Crystal & Space group & Theory & Spread of the superconducting gap over the Fermi surface in r2SCAN, with any correction for spin-orbit coupling [%] & London penetration depth without defects in r2SCAN, with any correction for spin-orbit coupling [nm] & Coherence length without defects [nm] & Product of λ and the phonons' mean square energy in r2SCAN, with any correction for spin-orbit coupling [meV²] & Logarithmic mean energy of the phonons that couple in r2SCAN, with any correction for spin-orbit coupling [meV] \\
\hline
Zr$_4$Zn$_2$O & C2/m, monoclinic & r²SCAN & 47 & 73 & 37 & 275 & 14.5 \\